DFT results

We ran r²SCAN on As at the Si position (AsSi) (next to 4 Si and 8 Ti) in Ti4AlSi3 (I4/mmm) (16.7% As-doped) and found that its density of states within about 0.4 eV of the Fermi level is 0.568 states/eV per atom. When Zn substituting for Al in Fe3Al (Fm-3m) (1 in 8) is calculated with WC (remark: doubtful: the average over energy may be far from the value at the Fermi level itself, and can even change the other way), the density of states within about 0.4 eV of the Fermi level is 1.076 states/eV per atom and the spin polarisation near the Fermi level is -16.76 %. When Mg substituting for Zn in ZnMn2Se4 (I41/amd) (1 in 4) is calculated with GGA-PBE, the density of states within about 0.4 eV of the Fermi level is 0.438 states/eV per atom, the spin polarisation near the Fermi level is 66.01 %, the net spin moment of the cell is 31.79 μB and the largest spin moment on one atom is 3.801 μB. When Au3Ag2Cu7 (P-4m2) is calculated with GGA-PBEsol (remark: doubtful), the density of states within about 0.4 eV of the Fermi level is 0.248 states/eV per atom. We ran r²SCAN on eta-MgZn2 (P63/mmc) and found that its density of states within about 0.4 eV of the Fermi level is 0.228 states/eV per atom. We ran GFN1-xTB (tight binding) on Si2C (C2221) and found that its density of states within about 0.4 eV of the Fermi level is 0.070 states/eV per atom and its energy of mixing from Si and C in the P43212 structure is 63.04 meV/atom. When Pt at the Pd position (PtPd) in NiAs-type palladium monoantimonide (1 out of 16) is calculated with r²SCAN, the density of states within about 0.4 eV of the Fermi level is 0.431 states/eV per atom. We ran GGA-PBEsol on a neutral N vacancy (site 2 of 2) in Zr4CN3 (P4/mmm) (under +2.4% of biaxial strain in the (001) plane, 32-atom cell) and found that its density of states within about 0.4 eV of the Fermi level is 0.310 states/eV per atom.